Calculated properties

| Formula | Symmetry | Functional | Heat of formation [eV/atom] | measured |
|---|---|---|---|---|
| RuCu2O3 | P-1, No. 2 | r2SCAN | -0.78 | - |
| TaMn2Sr2Ba2SbO11F | I4_1, No. 80 | r2SCAN | -2.80 | - |
| RhFe3O6 | Ia-3, No. 206 | r²SCAN+U | -1.50 | - |
| CuMg2InSe4 | I-42m | r2SCAN | -1.00 | - |
| Ni2TeS2 | P-1, No. 2 | r²SCAN+rVV10 | -0.38 | - |
| Nb5N4 | P31m, No. 157 | r2SCAN | -1.18 | - |
| Nb2CrO6 | P4_2/mnm, No. 136 | r²SCAN+U | -2.80 | - |
| Mo2S5 | P1, No. 1 | r²SCAN+rVV10 | -0.84 | - |
| Ba3YInSb4 | P-1 | r2SCAN | -1.07 | - |
| Al6Rh4FeLi | P-3m1, No. 164 | r2SCAN | -0.86 | - |
| Al10Ge2O19 | Cmc21 | r2SCAN | -2.96 | - |
| CoSe2 | Pnma | r2SCAN | -0.31 | CoSe2 (phase not stated): formation enthalpy -118.4 kJ/mol (298.15 K, direct synthesis calorimetry) |